Compound & Case & Method & Remark & Result \\
\hline
Fm-3m Cu(110) on P-3m1 CaZn2As2(0001) & - & r2SCAN+rVV10 with HSE06 band edges & this method failed a lab check: a barrier's change between two metals on one substrate & n-type barrier height 0.87 eV; p-type barrier height 0.35 eV \\
Ni in place of Ti at the interface of C49-TiSi2(131) on Si(111) & 1.3×10¹⁴ per cm² & r2SCAN & another sort of site lies lower; a nearly equal site gives another shift; an idealized interface; this method failed its lab check & electron injection barrier at the contact 0.68 eV; p-type Schottky barrier height 0.10 eV \\